Calculated properties

bulk 2H-molybdenum disulfide, Ar interstitial migration, net charge 0; RPA+ on HSE06's orbitals (remark: r2SCAN's barrier changed by -0.35 eV from the smaller supercell to the larger, so it may not be converged in the cell's size; r2SCAN's value in the smaller cell, where this and the later corrections are taken, differs from the larger cell's by 0.34 eV; The program warned of gap_may_close; this method missed its lab check); migration barrier (within the (0 0 1) plane) 1.45 eV
Al2O3 (R-3c), Ni migration by the interstitial mechanism, corundum, charge +2, unpaired electrons: 2; r2SCAN (remark: By the program's test, r2SCAN's top is a crossing of two electronic states, and not a smooth saddle); migration barrier (in all three dimensions) 3.44 eV
SiC, As migration by the interstitial mechanism, 3C, charge +1, unpaired electrons: 2; CCSD(T) embedded in RPA+ (remark: If the spin changes on the way, to 0 unpaired electrons, the barrier in r2SCAN could be as low as 3.18 eV; If the spin changes on the way, to 0 unpaired electrons, the barrier in HSE06 could be as low as 3.10 eV; The program warned of lost_moment; The region's orbitals weren't clearly set apart from the rest in both structures, so the two regions may not be alike; this method missed its lab check); migration barrier (in all three dimensions) 3.09 eV
zirconium zinc carbide (Zr3Zn3C) (No. 227), Zn interstitial migration, path: the easiest; r2SCAN on a learned potential's paths; migration barrier 0.57 eV
Eu4OBr6 (No. 186), Eu interstitial migration, ion charge: 2, path: the easiest; r2SCAN+rVV10 on a learned potential's paths; migration barrier 1.87 eV
Ti2S3 (titanium(III) sulfide) (No. 9), S vacancy migration, path: the easiest; r2SCAN on a learned potential's paths; migration barrier 1.83 eV
cadmium beryllium sulfide (CdBeS2) (No. 26), Be vacancy migration, ion charge: 2, path: the easiest; HSE06 on a learned potential's paths; migration barrier 1.34 eV
cuprite cuprous oxide, N interstitial migration, singly positive, unpaired electrons: 2; r2SCAN; migration barrier (in all three dimensions) 1.11 eV
β-silicon nitride, In interstitial migration, singly positive; r2SCAN; migration barrier (along [0 0 1]) 0.05 eV
rutile titanium dioxide, F interstitial migration, singly positive; CCSD(T) embedded in RPA+ (remark: At the highest saddle the closed shell isn't the lowest electronic state; A doubles amplitude reaches 0.20, so one determinant may be a poor start; this method missed its lab check); migration barrier (along [1 -1 0]) 2.57 eV
Nb (Im-3m), Ru migration by the vacancy mechanism, bcc, on Nb's site, paired with a vacancy of Nb; r2SCAN; migration barrier (in all three dimensions) 1.70 eV; top of the highest hop in which the guest moves 1.70 eV; activation energy of diffusion 4.30 eV; vacancy formation energy 2.82 eV; solute-vacancy binding energy (positive if they attract) 0.23 eV [experiment: Nb (phase not stated): activation energy of diffusion 460.1 kJ/mol (polycrystal, for Ru, 2026 to 2342 K)]
zincblende gallium phosphide, H interstitial migration, singly positive; CCSD(T) embedded in RPA+; migration barrier (in all three dimensions) 0.82 eV
mercury cadmium oxide (HgCd2O3) (No. 166), Cd vacancy migration, ion charge: 2, path: the easiest; r2SCAN on a learned potential's paths; migration barrier 0.86 eV
ordered In0.5Al0.5Sb (No. 115), Al interstitial migration, ion charge: 3, path: the easiest; r2SCAN+rVV10 on a learned potential's paths; migration barrier 0.73 eV
monoclinic hafnium oxide, Mn interstitial migration, doubly positive, unpaired electrons: 3; r2SCAN (remark: If the spin changes on the way, to 5 unpaired electrons, the barrier in r2SCAN could be as low as 2.97 eV; If the spin changes on the way, to 5 unpaired electrons, the barrier in HSE06 could be as low as 2.69 eV); migration barrier (along [1 0 1]) 3.37 eV; upper bound on the migration barrier (in all three dimensions) 3.64 eV
ZnO, Cd migration by the vacancy mechanism, wurtzite, on Zn's site, paired with a vacancy of Zn, charge -2; r2SCAN (remark: this method missed its lab check); migration barrier (in all three dimensions) 1.06 eV